First-principles data

- Sc2InGaN4 [Cmmm]: DFT (r2SCAN) formation energy from the elements -1.07 eV per atom
- K2GeCl6 [I4/m], under +3% shear between [100] and [001]: evGW@r2SCAN computed Eg 5.69 eV
- Si2SeS3 [C2]: PBEsol+D3(BJ) electron effective mass 0.43 m_e
- Ag2Zn [I4/mmm], +2.4% biaxial strain in the (100) plane, other dimensions held: HSE12s (remark: without LO-TO splitting) maximum zone-center phonon frequency (no LO-TO splitting) 137 cm^-1
- CaIrPtO6 [P312]: vdW-DF2 formation energy from the elements -1.50 eV per atom
- Ba3Fe2PbO9 [P-3m1]: DFT (PBEsol) (remark: not the ground state) average DOS within approximately ±0.4 eV of the Fermi level 0.285 states/eV per atom, spin polarization near the Fermi level -25.93 %, maximum spin magnetic moment on a single atom 2.827 Bohr magnetons
- Ti4In [Immm]: SCAN+rVV10 average DOS within approximately ±0.4 eV of the Fermi level 1.121 states/eV per atom
- TlInSeCl6 [I-4], under uniaxial strain of -2.4% in the [001] direction, other dimensions fixed: evGW@r2SCAN computed smallest valence-to-conduction band gap at the same k-point 4.517 eV